Simulation summary

With r2SCAN+rVV10, we obtain for the band of the bend of CH bonded to two C and Ru (mixed with the C-C stretch of CH bonded to two C and Ru; the 4th highest in wavenumber of 6 such; 2 modes per cell) at the reacting site after the step O-H* + RuCp2 → O-Ru(C5H5)* + CpH on hydroxylated ($\bar{1}$11)-oriented monoclinic HfO$_2$ surface with 2.3 × 10¹⁴ terminal and 2.3 × 10¹⁴ bridging OH per cm² (cell area 1.3 nm²) (remark: the product may have lower forms) a share of the named motion in the band of 58 %.
With LAK on r2SCAN geometries, we obtain for an O atom (bonded to 3 Ga; 2.67 Å from the defect) at an O vacancy holding one H (charge +1; as H on metal; the missing O was bonded to 3 Ga; nearest metals Ga at 1.7 Å, Ga at 1.9 Å, Ga at 2.3 Å, Ga at 3.0 Å and Ga at 3.7 Å) in Ga$_2$O$_3$ in the amorphous phase (remark: such values missed their lab check; a learned potential made the glass) a quadrupole coupling C_Q of ¹⁷O of 6.44 MHz.
Calculations on the formation of CH$_3$COOH and Si(OH)$_4$ from Si(OH)$_3$(OC(O)(CH$_3$)) and H$_2$O in aqueous solution (undissociated solutes at 1 mol L⁻¹ in pure water, no explicit solvent molecules) with DLPNO-CCSD(T)/CBS//B3LYP-D4 plus ωB97M-V/SMD solvation (remark: checked against only a few measurements) yield a Gibbs energy of reaction at 25 °C of -22.6 kJ/mol.
Calculations on the Be-B pair ($\mathrm{Be_{i}}$–$\mathrm{B_{Ga}}$) in α-GaN (charge +1, spin 1/2, about Cs symmetry, nucleus: B with 3 N at 1.51 to 1.65 Å and 1 Be at 1.89 Å, part of the defect and with the most spin) with HSE06 (remark: this charge is never the stable one; in a test radical the isotropic part was over 25% off the all-electron value) yield an isotropic ¹¹B hyperfine coupling a of 238 MHz and an axial ¹¹B hyperfine coupling b (A∥ = a + 2b) of 33.5 MHz.
Calculations on a surface Si atom (bonded to 4 Ni and Si, and to Cl of the adsorbate; 0.1 Å above the adsorbate-free surface's top heavy atom; one of 2 alike) beside reacted WCl5 (split into Cl4W (on Ni and Si) and Cl (on Si)) on clean NiSi(010) (Pnma setting, b the shortest axis) (surface coverage 0.89 nm⁻²) with RPBE ΔSCF on r2SCAN+rVV10 geometries (remark: its lab check passed, but had no case like this; the thin slab distorts; the surface is metastable, as it has a lower form; other products may be lower) yield a core-level Si 2p3/2 binding energy (from the Fermi level, calibrated to one measured line) of 99.88 eV and a core-level Si 2p3/2 binding-energy shift (relative to the substrate's own line) of 0.21 eV.
Calculations on the band of the Ti-Cl stretch of Cl bonded to Ti (one mode per cell) at the reacting site after the step TiCl4 → TiCl3* + Cl* on Ru(0001) with a (2×2) O adlayer at quarter-monolayer coverage in hcp hollows (cell area 1.0 nm²) with rev-vdW-DF2 (remark: the product may have lower forms) yield a mean length of the stretching bonds of 2.219 Å.
Calculations on the Y-C pair ($\mathrm{Y_{Al}}$–$\mathrm{C_{Al}}$) in alpha-Al$_2$O$_3$ (R$\bar{3}$c) (charge +2, spin 1/2, about C1 symmetry, nucleus: O with 4 Al at 1.88 to 2.05 Å, 2.34 Å from the atom with the most spin) with r2SCAN on HSE06 geometries (remark: in a test radical the isotropic part was over 25% off the all-electron value) yield an isotropic ¹⁷O hyperfine coupling a of -43.3 MHz and an axial ¹⁷O hyperfine coupling b (A∥ = a + 2b) of -38.6 MHz.
Calculations on the Si-S pair ($\mathrm{Si_{C}}$–$\mathrm{S_{C}}$) in C (Fd$\bar{3}$m) (charge -1, spin 1/2, about Cs symmetry, nucleus: C with 3 C at 1.45 to 1.53 Å and 1 S at 1.72 Å, 2.98 Å from the atom with the most spin, mean of 2 alike) with DD-PBE0 on HSE06 geometries yield an isotropic ¹³C hyperfine coupling a of 2.58 MHz, an axial ¹³C hyperfine coupling b (A∥ = a + 2b) of 1.92 MHz and a net spin on the atom (in its Voronoi cell) of 0.020 electrons.
With PBEsol ΔSCF on r2SCAN+rVV10 geometries, we obtain for an Al atom (bonded to 3 Cl, and to O of the surface) of intact adsorbed AlCl3 on pristine monoclinic ZrO$_2$($\bar{1}$11) (surface coverage 0.75 nm⁻²) (remark: not checked against measurements; at best metastable, as a reacted form is lower) a core-level Al 2p3/2 binding-energy shift (relative to Al bonded to 3 Cl in gaseous AlCl3) of -2.90 eV.
Calculations on InGaZnO$_4$ (R3m) containing 1.4×10²¹ cm⁻³ of Pb_Ga defects (11.1% of Ga sites) (crystalline, Ga and Zn in distinct layers, ordered neutral dopants, lattice constants fixed at pristine r2SCAN values, SOC neglected) with TASK on r2SCAN geometries (remark: not checked against measurements) yield a computed mean energy of the majority-spin Pb s level in the gap (above the valence band edge) of 1.53 eV, a computed bottom of the majority-spin Pb s level in the gap (above the valence band edge) of 1.22 eV, a computed top of the majority-spin Pb s level in the gap (above the valence band edge) of 1.60 eV, a filling of the majority-spin Pb s level in the gap of 100 % and a share on Pb of the majority-spin Pb s level in the gap of 35 %.
With PBE0-D3(BJ)/SMD//B3LYP-D4, we obtain for the aqueous-phase reaction of H2O with Si(OH)$_3$-SiH$_2$F (Si cluster model) that breaks the Si-Si bond (3 additional explicit water molecules, pure water, associative mechanism) (remark: this method missed its lab check) a Gibbs energy of the product complex relative to the separated reactants (25 °C) of -90.0 kJ/mol.
Calculations on the band of the wag of SnH2 bonded to Ge (one mode per cell) at the reacting site after the step SnH4(g) → SnH3* + H* (at neighbouring atoms of two dimers in one row (bare Si and bare Ge)) on bare silicon (001) surface with a 2×1 reconstruction (cell area 2.4 nm²) with GGA-PBEsol (remark: not checked against measurements; the product may have lower forms; rough, from few k-points) yield an infrared intensity (per cell, summed over both in-plane directions) of 2100 km/mol.
Calculations on the reaction WF6 → WF5* + F* (dissociative adsorption) on TiN(100) clean surface (1.16 nm² surface cell) with RPBE//r2SCAN+rVV10 (remark: r2SCAN+rVV10 missed its lab check on barriers; its electronic state is in doubt; the path was followed in a higher electronic state) yield an activation barrier (from the adsorbed state) of 0.47 eV, a transition-state energy (relative to the separated reactants) of -0.86 eV and a reverse barrier of 1.83 eV.
Calculations on the reaction Si-O + H2 → Si-H + H-O of one molecule with one Si-O bond in amorphous Al2SiO5 (at one 1.57 Å bond picked for a low transition state, with the attacked Si bonded to 4 O, and the leaving O to 1 Si and 1 Al at an angle of 121° to the bond) with r2SCAN+rVV10 (remark: a learned potential made the glass; other bonds change too; the attacked bond doesn't fully break) yield a zero-point correction to the transition-state energy (relative to the free gas and the empty glass) of 0.15 eV.
Calculations on an interstitial Ta atom ($\mathrm{Ta_{i}}$) in MgZn$_7$Se$_8$ (F$\bar{4}$3m) (ordered alloy) with r2SCAN with HSE06 band edges (remark: a lower state may be missing; a charge may not be stable; a further charge may be stable) yield a highest stable charge of 5 e.
Calculations on the metathesis reaction TaH$_2$(CH$_3$O)$_3$ + AlH$_3$ → TaH$_3$(CH$_3$O)$_2$ + AlH$_2$(CH$_3$O) in the gas phase with transition-state theory with Eckart tunneling on ωB97M-V//ωB97X-D3(BJ) (remark: not checked against measurements; in ωB97M-V at 300 °C it's limited by collisions, so only an upper bound; overstated, as the saddle lies below the reactants; the pair may be trapped as a complex) yield a log10 of the rate constant in cm³ molecule⁻¹ s⁻¹ (100 °C, high-pressure limit) of -9.4, a log10 of the rate constant in cm³ molecule⁻¹ s⁻¹ (200 °C, high-pressure limit) of -9.3, a log10 of the rate constant in cm³ molecule⁻¹ s⁻¹ (300 °C, high-pressure limit) of -9.3 and a log10 of the rate constant in cm³ molecule⁻¹ s⁻¹ (400 °C, high-pressure limit) of -9.3.